Formula; Symmetry; System; Functional; Remark; Result
2H-MoTe2 (space group P63/mmc) with V replacing 3.12% of the Mo atoms (4.1×10²⁰ cm⁻³); -; bulk layered crystal, periodic array of neutral dopants, at the undoped r2SCAN+rVV10 lattice, no spin-orbit coupling; LAK on r2SCAN+rVV10 geometries; the same calculation in HSE06 missed its lab check; "optical mass for E ∥ c in the rigid-band model of the undoped crystal at matched hole density 1.81 m_e; optical effective mass perpendicular to the c axis of the undoped host in the rigid-band approximation at the same hole concentration 0.965 m_e"
monoclinic zirconia; P21/c; defect pair of a missing O atom and a La substitutional on Zr, charge +2, spin 1/2, on the O site with 3 Zr at a mean 2.09 Å, about C1 symmetry, nucleus: O with 3 Zr at 2.04 to 2.16 Å, 2.77 Å from the atom with the most spin; r2SCAN on HSE06 geometries; in a test radical the isotropic part was over 25% off the all-electron value; "isotropic hyperfine interaction with the oxygen-17 nucleus -9.38 MHz; axial component of the ¹⁷O hyperfine tensor, (A∥ − A_iso)/2 -8.90 MHz"
adsorbed N2H4 → adsorbed NH2NH + adsorbed H on Ru(0001) bearing 1.9 adsorbed chd per nm²; -; 1.59 nm² cell, chd: 1,3-cyclohexadiene; optB88-vdW//rev-vdW-DF2; not checked against measurements; reaction energy with each species adsorbed separately -0.70 eV
bare (100) face of TiN; -; "surface Ti atom (bonded to 5 N, and to Cl of the adsorbate; level with the adsorbate-free surface's top heavy atom; one of 3 alike) beside reacted GaCl3 (split into ClGa (on Ti) and 2 × Cl (on Ti)), coverage 0.86 per nm²"; r2SCAN ΔSCF on r2SCAN+rVV10 geometries; "its lab check passed, but had no case like this; other products may be lower"; "Ti 2p3/2 relative binding energy (substrate line set to zero) 0.40 eV; initial-state contribution to the substrate-referenced titanium 2p3/2 binding-energy shift 0.51 eV; final-state (screening) contribution to the Ti 2p3/2 binding energy shift from the substrate line -0.11 eV"
Ge; Fd-3m; ordered alloy with Ga on 1 of 16 Ge sites, neutral Ge15Ga cell of symmetry F-43m, in shear on (111) along [11-2], other stresses relaxed; r2SCAN meta-GGA; -; "true shear stress at a shear strain of 21% 5.78 GPa; true shear stress at a shear strain of 24.5% 6.11 GPa; true shear stress at a shear strain of 28% 6.20 GPa; true shear stress at a shear strain of 31.5% 6.16 GPa; true shear stress at a shear strain of 35% 5.98 GPa"
HF2⁻-mediated Si–O bond breaking with NH4⁺ participation in the SiO2 model compound Si(OSiH3)(OH)F-OSiH3 in water; -; 3 further explicit waters, etchant at 1 mol/L, its parts already together, an alternative to the lowest path found, associative path; LC-ωPBE-D3(BJ)/SMD//B3LYP-D4; this method missed its lab check; ΔG‡(25 °C, largest rise from reactants or any earlier minimum) 54.8 kJ/mol
amorphous indium gallium zinc oxide with an atomic ratio of In:Ga:Zn = 4:1:1; -; Zn atom (bonded to 5 O at 1.94 to 2.20 Å), defect-free, quenched sample 5; LAK on r2SCAN geometries; "such values missed their lab check; a learned potential made the glass"; C_Q(⁶⁷Zn) 18.2 MHz
non-crystalline In-Zn oxide of metal composition In:Zn = 1:5; -; "Zn atom (bonded to 3 O and 1 H; to 4 O without the defect; 1.71 Å from the defect) at an O vacancy holding one H (charge +1; as H on metal; the missing O was bonded to 4 Zn; nearest metals Zn at 1.9 Å, Zn at 2.0 Å, Zn at 2.1 Å, Zn at 3.1 Å and Zn at 3.1 Å)"; LAK on r2SCAN geometries; "such values missed their lab check; a learned potential made the glass; the sign means little, as η is near 1"; C_Q(⁶⁷Zn) -12.9 MHz